zirconium nitride bromide, 2D sheet, -2% biaxial strain in its plane | PBEsol | hole effective mass m$_h$* harmonically averaged over directions: 1.619 m_0 | E(ε) − E(0): 11.96 meV/atom | mean in-plane stress (σ$_{xx}$ + σ$_{yy}$)/2 (negative in compression): -5.072 N/m
indium monofluoride in Fm$\bar{3}$m | rVV10 | hole effective mass m$_h$* harmonically averaged over directions: 0.258 m_0
alpha-Ga4GeO8 in C2/m, +2% biaxial strain in the (010) plane, other dimensions held | PBEsol | hole effective mass m$_h$* harmonically averaged over directions: 3.073 m_0 | E(ε) − E(0): 9.001 meV/atom | mean biaxial stress (tension positive): 6.691 GPa
Cu$_2$InAlO$_4$ in C2/m, -0.5% biaxial strain in the (001) plane | PBEsol (remark: doubtful) | hole effective mass m$_h$* harmonically averaged over directions: 3.228 m_0
Sc2Ge2Se5 in P-3m1 | rev-vdW-DF2 | hole effective mass m$_h$* harmonically averaged over directions: 0.680 m_0
YInSe$_2$Cl$_2$, 2D sheet, on the lattice of YInTe2Cl2 | PBE (remark: doubtful) | hole effective mass m$_h$* harmonically averaged over directions: 2.840 m_0
SbF5 in P63/mmc | optB88-vdW (remark: doubtful) | hole effective mass m$_h$* harmonically averaged over directions: 8.422 m_0
YSc$_2$Ga$_3$N$_6$ in Cm | PBEsol (remark: doubtful) | hole effective mass m$_h$* harmonically averaged over directions: 0.716 m_0
SnCd$_3$Br$_8$ in P$\bar{6}$m2 | rev-vdW-DF2 | hole effective mass m$_h$* harmonically averaged over directions: 1.541 m_0
TiPt$_2$S$_2$Se$_4$, 2D sheet, +2% uniaxial strain along a shortest lattice vector, other dimensions held | r2SCAN | hole effective mass m$_h$* harmonically averaged over directions: 0.399 m_0 | E(ε) − E(0): 3.576 meV/atom | uniaxial membrane stress (negative in compression): 1.628 N/m
CdBe$_3$F$_8$ in C2/m | LDA | hole effective mass m$_h$* harmonically averaged over directions: 2.949 m_0
tin monosulfide, 2D sheet | LDA | hole effective mass m$_h$* harmonically averaged over directions: 0.154 m_0 | average in-plane Young's modulus of the sheet: 33.94 N/m